Computed values

With r2SCAN+D3(BJ)-ATM, we obtain for ScInWO6 (#163) a CBM effective mass of 1.13 mₑ.
Calculations on K5RbAu4BrCl (#44) with mBEEF yield a CBM effective mass of 0.39 mₑ.
With r2SCAN+rVV10, we obtain for CsRb3Co2O4 (#38) (remark: doubtful) a CBM effective mass of 4.24 mₑ.
With PBEsol, we obtain for Ag3TaSe4 (#215) a CBM effective mass of 0.45 mₑ.
Calculations on Ge5S3Te2 (#12) with optB88-vdW (remark: doubtful) yield a CBM effective mass of 0.13 mₑ.
With PBEsol, we obtain for LiCd2GaSe4 (I-4) a CBM effective mass of 0.13 mₑ.
With HSE06+D3(BJ), we obtain for Ga4BrCl3 (#8) (remark: doubtful: it relaxed to a cell whose proportions differ from the given one's by over 8%) a CBM effective mass of 0.19 mₑ.
Calculations on CuHg2AlSe2S2 (#42) with HSE06 yield a CBM effective mass of 0.12 mₑ.
With MGGAC, we obtain for BeMg4Se5 (#82) a CBM effective mass of 0.42 mₑ.
With r2SCAN, we obtain for K2HgSiS4 (#121) a CBM effective mass of 0.27 mₑ.
Calculations on YInGaAlAs4 (Pm) with optPBE-vdW yield a CBM effective mass of 0.08 mₑ.
Calculations on V2CdCl6 (#12) with r2SCAN+D3(BJ) (remark: not the ground state) yield a CBM effective mass of 0.60 mₑ.
With PBEsol, we obtain for RbAgS (#187) (remark: doubtful: the gap is so narrow that the bands may be inverted) a CBM effective mass of 0.07 mₑ.
With PBEsol, we obtain for Cd3Sn2ZnO6 (#5) a CBM effective mass of 1.08 mₑ.
Calculations on CsRb3AuBr3 (#38) with r2SCAN+D4 yield a CBM effective mass of 0.63 mₑ.
Calculations on MgLa2GeO6 (C2/m) with r2SCAN yield a CBM effective mass of 0.76 mₑ.
Calculations on Be4CdZn3S8 (#156) with r2SCAN yield a CBM effective mass of 0.50 mₑ.
Calculations on CuAgCdSnS4 (#82) with r2SCAN yield a CBM effective mass of 0.08 mₑ.
With SG4, we obtain for KCdSbBrF5 (#1) a CBM effective mass of 1.33 mₑ.
Calculations on K2TeI6 (#225) with AM05 yield a CBM effective mass of 0.25 mₑ.
Calculations on KBa2ReO6 (#225) with LDA yield a CBM effective mass of 0.81 mₑ.
With r2SCAN, we obtain for Li2ZnSnSTe3 (#8) a CBM effective mass of 0.26 mₑ.
Calculations on ScInN2 (Pmma) with rev-vdW-DF2 yield a CBM effective mass of 0.24 mₑ.
Calculations on Sr6Te4SSe (#12) with r2SCAN+D3(BJ)-ATM (remark: doubtful) yield a CBM effective mass of 0.38 mₑ.